{"compound": "GaPO4", "space_group": "No. 82", "system": "(100) slab, 9.9 Å film", "method": "SevenNet-0+D3(BJ) (machine-learned potential)", "surface energy σ [J/m^2]": 0.91}
{"compound": "TiSb2", "space_group": "I4/mcm", "system": "(101) surface, 4.3 Å film", "method": "DFT-LDA", "remark": "doubtful: it includes the strain energy of another functional's geometry", "surface energy σ [J/m^2]": 1.16}
{"compound": "Sn4As3", "space_group": "R-3m", "system": "(10-11) surface, 7.0 Å film", "method": "DFT (PBEsol)", "surface energy σ [J/m^2]": 0.58}
{"compound": "In5GaP6", "space_group": "No. 157", "system": "(10-10) slab, 6.2 Å film", "method": "PET-MAD-S 1.6+D3(BJ) (machine-learned potential)", "surface energy σ [J/m^2]": 0.86}
{"compound": "ZrTiSi2", "space_group": "Pmn21", "system": "(100) surface, 7.4 Å film", "method": "DFT (PBE)", "remark": "doubtful: it includes the strain energy of another functional's geometry", "surface energy σ [J/m^2]": 1.91}
{"compound": "Sn3SSe2", "space_group": "No. 164", "system": "(10-10) slab, 10.8 Å film", "method": "DFT (PBE)", "remark": "doubtful: it includes the strain energy of another functional's geometry", "surface energy σ [J/m^2]": 0.23}
{"compound": "InGa2P3", "space_group": "No. 44", "system": "(010) slab, 17.7 Å film", "method": "DFT (PBEsol)", "surface energy σ [J/m^2]": 0.83}
{"compound": "RuSeTe", "space_group": "No. 31", "system": "(100) slab, 3.9 Å film", "method": "r2SCAN meta-GGA", "remark": "doubtful: it includes the strain energy of another functional's geometry", "surface energy σ [J/m^2]": 0.91}
{"compound": "InGaSb2", "space_group": "No. 156", "system": "(11-20) slab, 8.9 Å film", "method": "LAK", "remark": "doubtful: it includes the strain energy of another functional's geometry", "surface energy σ [J/m^2]": 0.38}
{"compound": "TiMoC", "space_group": "No. 119", "system": "(100) slab, 8.5 Å film", "method": "DFT (PBEsol)", "surface energy σ [J/m^2]": 2.40}
{"compound": "Ti3AlN4", "space_group": "No. 156", "system": "(11-20) slab, 6.4 Å film", "method": "DFT (PBEsol)", "surface energy σ [J/m^2]": 1.77}
{"compound": "GdYN2", "space_group": "No. 123", "system": "(110) slab, 4.9 Å film", "method": "DFT (PBEsol)", "surface energy σ [J/m^2]": 1.00}
{"compound": "TiGe2O6", "space_group": "C2", "system": "(001) surface, 11.6 Å film", "method": "DFT-LDA", "surface energy σ [J/m^2]": 0.89}
{"compound": "Hf3C2N", "space_group": "No. 71", "system": "(001) slab, 14.6 Å film", "method": "PET-OMAD-S (machine-learned potential)", "surface energy σ [J/m^2]": 4.09}
{"compound": "hcp Y", "space_group": "No. 194", "system": "(10-11) slab, 8.2 Å film", "method": "WC", "remark": "doubtful: it includes the strain energy of another functional's geometry", "surface energy σ [J/m^2]": 1.08}
{"compound": "InAlO3", "space_group": "No. 160", "system": "(11-20) slab, 11.4 Å film", "method": "DFT (PBEsol)", "surface energy σ [J/m^2]": 1.40}
{"compound": "rutile (TiO2)", "system": "(100) slab, 11.6 Å film", "method": "r2SCAN+rVV10", "remark": "doubtful: it includes the strain energy of another functional's geometry", "surface energy σ [J/m^2]": 1.20, "observed": "TiO2 (rutile, P42/mnm): mean surface energy = 2.2 J/m² (anhydrous surface)"}
{"compound": "chalcopyrite AgGaS2", "space_group": "No. 122", "system": "(110) slab, 7.9 Å film", "method": "DFT (PBE)", "remark": "doubtful: it includes the strain energy of another functional's geometry", "surface energy σ [J/m^2]": 0.31}
{"compound": "SnSiO4", "space_group": "P-421m", "system": "(100) surface, 4.5 Å film", "method": "DFT (PBEsol)", "surface energy σ [J/m^2]": 0.59}
{"compound": "SrAl4", "space_group": "No. 139", "system": "(100) slab, 4.5 Å film", "method": "MACE-MPA-0 (machine-learned potential)", "surface energy σ [J/m^2]": 0.85}
{"compound": "Ga2NAs", "space_group": "No. 156", "system": "(11-20) slab, 3.6 Å film", "method": "PET-OMAD-S (machine-learned potential)", "surface energy σ [J/m^2]": 0.15}
{"compound": "Li5Bi", "space_group": "R32", "system": "(10-10) surface, 7.6 Å film", "method": "SevenNet-l3i5 (machine-learned potential)", "surface energy σ [J/m^2]": 0.34}
{"compound": "RuIr", "space_group": "No. 123", "system": "(110) slab, 7.6 Å film", "method": "DFT-LDA", "remark": "doubtful: it includes the strain energy of another functional's geometry", "surface energy σ [J/m^2]": 3.64}
{"compound": "rock-salt SiC", "space_group": "Fm-3m", "system": "(001) surface, 12.2 Å film", "method": "non-SCC DFTB (tight binding)", "surface energy σ [J/m^2]": 0.95, "observed": "SiC (phase not stated): mean surface energy = 2.8 J/m² (ceramic)"}